Q: What does HSE06 give for Ni<sub>6</sub>TaSi<sub>4</sub> [#187]?
A: The lowest zone-center optical phonon frequency (negative if imaginary) is 110.5 cm⁻¹.

Q: What does r2SCAN give for PtFe<sub>2</sub> [#65]?
A: The lowest zone-center optical phonon frequency (negative if imaginary) is 87.60 cm⁻¹.

Q: What does HSE06 give for Al3N2Sb [P3m1] (on the lattice of Al3N2As)?
A: The lowest zone-center optical phonon frequency (negative if imaginary) is 54.19 cm⁻¹.

Task: estimate the r2SCAN result for AlCdBa [#139] (lattice fixed to that of BaMgAl).
Answer: lowest zone-center optical phonon frequency (negative if imaginary) 61.15 cm⁻¹